Calculated properties

Task: estimate the r2SCAN result for N substituting for O neighboring Ga substituting for Zn (NO–GaZn) in wurtzite zinc(II) oxide (P63mc) (charge 0, Cs symmetry, local vibrational mode: the 3rd highest of 4, mainly a stretch of Zn-N) (remark: its lab check passed, but had no case like this; may lie within the host's longitudinal optical band).
Answer: harmonic vibrational wavenumber 600 cm^-1

Task: estimate the r2SCAN result for Zn-doped Σ9 (221)[1-10] symmetric tilt grain boundary of fcc Rh (Rh substitutional site, 3.6 Å off the boundary plane, 1 solute/0.87 nm²) (remark: this method missed its lab check).
Answer: E_seg relative to a substitutional site in bulk Rh (negative if bound) -0.09 eV

Task: estimate the PBEsol result for P substituting for W at a ⟨100⟩ edge dislocation in cubic W (tungsten) (Im-3m) (slip vector ⟨100⟩ on (011), line sense along ⟨011⟩, one defect per 8.9 Å of dislocation length) (remark: the same calculation in r2SCAN missed its lab check).
Answer: defect–dislocation interaction energy, with attraction counted as positive 3.18 eV

Task: estimate the RPBE//r2SCAN+rVV10 result for the removal of one surface atom as GeBr(g) on H-terminated Ge(100)-(2×1), one H per dimer atom, after substituting Br for 0.8 H per nm² (lateral cell area of 1.28 nm²) (remark: not checked against measurements; an upper bound).
Answer: removal energy at the easiest site found, with any ligands taken from the surface 3.81 eV

Q: What does r2SCAN give for an In atom (bonded to 5 O; to 6 O without the defect; 2.41 Å from the defect) at an O vacancy (charge 0; the missing O was bonded to 2 In and 2 Zn; nearest metals Zn at 1.8 Å, In at 1.9 Å, Zn at 2.1 Å, In at 2.4 Å and Ga at 3.4 Å) in amorphous multicomponent oxide with In, Ga and Zn cations in a mole ratio of 4:2:3 (remark: not checked against measurements; a learned potential made the glass; with the core hole its sign may differ)?
A: The initial-state chemical shift of the In 1s binding energy from its mean in the defect-free film is 0.23 eV and the In 1s BE shift (initial state only, same atom, defective minus pristine) is 0.36 eV.

Task: estimate the rev-vdW-DF2 result for PtSe2 under PtSSe (Se-Pt-S from the bottom), AbC BaC-stacked bilayer (sites labeled bottom to top, uppercase for anions and lowercase for cations, strained to the same lattice parameter) (remark: not checked against measurements).
Answer: VBM relative to the vacuum level above -6.103 eV and CBM vs. vacuum (top surface) -5.409 eV

Q: What does harmonic transition-state theory on rev-vdW-DF2 give for the reaction Ru(EtCp)(dmpd)* → Ru(EtCp)* + dmpd* on Ru(10-15) (dmpd: 2,4-dimethylpentadienyl) (remark: this method missed its lab check on barriers; an adsorbate's ring lies on the surface, and has nearly left its metal)?
A: The base-10 logarithm of the per-site reverse rate constant in s⁻¹ at 300 °C and unit coverages is -10.1.

Q: What does r2SCAN give for Mn on Zr's site at the coherent twin boundary through the cations on (111) in ZrN (Fm-3m) (remark: not checked against measurements; the reference site may not be converged)?
A: The segregation energy at the site closest to the fault plane (negative = bound) is 0.557 eV, the E_seg at the most stable site near the fault, negative for binding is -0.020 eV and the change in fault energy per 1% of sites, estimated for a dilute random solid solution is 7.6 mJ/m².

Q: What does HSE06 ΔSCF on r2SCAN+rVV10 geometries give for an N atom (in a molecule with no bond to the surface; bonded to 2 C and Ta; N-C 1.45 Å, N-Ta 2.04 Å; one of 4 alike) of intact adsorbed Ta(NMe2)5 on NH2- and NH-covered beta-phase Si3N4(0001) (6.0 and 6.0 per nm², respectively) (coverage = 0.67/nm2) (remark: not checked against measurements)?
A: The nitrogen 1s core-level binding-energy shift relative to N bonded to 2 C and Ta in gaseous Ta[N(CH3)2]5, mean of 4 atoms of this kind is -0.83 eV.

Q: What does DD-PBE0 on HSE06 geometries give for Y substituting for Hf neighboring Sr substituting for Hf (YHf–SrHf) in ordered Hf0.5Zr0.5O2 (Pc) (polar o-phase, (001) planes stacked Hf/Zr/Hf/Zr, q = 0, spin state S = 1/2, local symmetry ~C1) (remark: a lower, rearranged state exists)?
A: The total net spin on hafnium atoms is -0.01 electrons, the total net spin on oxygen atoms is 1.04 electrons, the total net spin on strontium atoms is 0.00 electrons, the total net spin on yttrium atoms is 0.00 electrons and the total net spin on zirconium atoms is -0.03 electrons.

Task: estimate the HSE06-D3(BJ) on r2SCAN+rVV10 geometries result for a single P atom on free-standing monolayer 1H-MoS2 with two S vacancies, one per face, as close together as possible (remark: r2SCAN+rVV10 missed the one such barrier measured; bonds of the sheet break open; only between two bound sites, not for getting free; leaving the opening costs more; partly strain, at r2SCAN+rVV10's lattice constant).
Answer: energy barrier from its landing spot through the sheet to the opposite side 1.93 eV

Q: What does PBEsol give for the band of the bend of OH bonded to Al (one mode per cell) on α-Al2O3(0001) (hydroxylated, terminal OH: 5.1 nm⁻², bridging OH: 5.1 nm⁻²) (lateral cell size 1.4 nm²) (remark: such values missed their lab check in r2SCAN+rVV10)?
A: The ω_harm is 671 cm^-1.

Q: What does r2SCAN+rVV10 give for Ni on W's site beside an adatom of H in free-standing monolayer 2H-WS2 (remark: not checked against measurements)?
A: The formation energy when neutral (from fcc Ni, H2 gas and bcc W) is 4.01 eV.

Q: What does RPBE give for Ru diffusion along the coincidence interface of Cu(111) with Ti(0001) (matched at 4:3 surface cells, rotated by 30°, Ti strained by -0.6% and -0.6%) (remark: the same calculation in r2SCAN missed its lab check; an idealized interface; metastable, as the host can rebuild around the defect)?
A: The vacancy-mediated migration barrier of substitutional Ru on Cu sites along [-101], as an Ru–vacancy pair is 0.92 eV and the vacancy-mediated migration barrier of substitutional Ru on Cu sites along [1-21], as an Ru–vacancy pair is 0.92 eV.

Task: estimate the HSE06 result for Ge substituting for La neighboring Al substituting for La (GeLa–AlLa) in A-type lanthana (charge 0, spin 1/2, about C1 symmetry, nucleus: La with 7 O at 2.38 to 2.80 Å, 5.42 Å from the atom with the most spin) (remark: this charge is never the stable one; the isotropic part lacks core polarization).
Answer: smallest-magnitude principal value of the ¹³⁹La hyperfine tensor 14.7 MHz, middle eigenvalue of the ¹³⁹La hyperfine interaction tensor (ordered by absolute value) 14.9 MHz and lanthanum-139 principal hyperfine constant A_zz (largest in magnitude) 21.9 MHz

Task: estimate the RPBE//r2SCAN+rVV10 result for the reaction Si2H6 → SiH3* + SiH3* (dissociative adsorption) on clean aluminum (111) surface (1.10 nm² slab cell) (remark: not checked against measurements; other bonds change too).
Answer: reaction energy with the separated reactants as the zero of energy, to the product 0.41 eV